HSE06-D3(BJ)//r2SCAN+rVV10 predicts that the etch step (*Si)3SiBr + Br2(g) → (*Si)2SiBr2 + *SiBr (Br2 breaking the Si-Si back bond) on Si(111), with one H on each top Si atom (1.15 nm² cell) (remark: its k-points omit Γ, so the gap may be too wide) has a theoretical pre-reaction bandgap of the thin slab with surface states of 1.85 eV, an E_HOMO (slab, before reaction, vs. vacuum) of -5.50 eV and a slab LUMO energy vs. vacuum before the reaction step of -3.65 eV.

HSE06-D3(BJ)//r2SCAN+rVV10 gives the etch step (*N)3Si(OH) + H2O(g) → (*N)2Si(OH)2 + *NH (H2O breaking the Si-N back bond, with a neighbouring group of the surface as the proton's relay) on NH2/NH-terminated a-Si3N4 (4.3 NH2 nm⁻², 4.3 NH nm⁻²) (central Si with r(Si–O) = 1.65 Å and r(Si–N) = 1.74, 1.75, 1.77 Å before reaction, scissile bond 1.75 Å, A_cell = 1.16 nm²) (remark: its edge-sharing tetrahedra may be unusually reactive; one patch of a glass that a learned potential made; one site of one small amorphous model; the surface is metastable, as it has a lower form) a theoretical band gap of the thin slab with adsorbed products, including surface states of 4.52 eV.

HSE06-D3(BJ)//r2SCAN+rVV10 predicts that the etch step (*O)2SiF2 + ClF3(g) → (*O)SiF3 + *OClF2 (ClF3 breaking the Si-O back bond; once the site has reacted with 1 HF) on α-cristobalite SiO2(101) surface with a coverage of 4.9 F/nm² (supercell cross-section 1.63 nm²) has a theoretical pre-reaction bandgap of the thin slab with surface states of 8.18 eV, an E_HOMO (slab, before reaction, vs. vacuum) of -10.2 eV and a slab LUMO energy vs. vacuum before the reaction step of -2.02 eV.

HSE06-D3(BJ)//r2SCAN+rVV10 gives the etch step (*Ge)(*Si)SiF2 + HF(g) → (*Ge)SiF3 + *SiH (HF breaking the Si-Si back bond; once the site has reacted with 1 HF) on hydrogen-passivated Si0.5Ge0.5(100)-2×1 surface with a single H bonded to every dimer atom (at the Si that starts bonded to F at 1.60, F at 1.61, Si at 2.35 and Ge at 2.39 Å, whose 2.35 Å bond breaks, 1.22 nm² cell) (remark: its k-points omit Γ, so the gap may be too wide; one random arrangement of the alloy) a theoretical pre-reaction bandgap of the thin slab with surface states of 2.11 eV, an E_HOMO (slab, before reaction, vs. vacuum) of -5.45 eV, a slab LUMO energy vs. vacuum before the reaction step of -3.34 eV, a theoretical electronic gap of the thin slab model at the TS geometry, counting surface states of 1.96 eV and a theoretical band gap of the thin slab with adsorbed products, including surface states of 2.21 eV.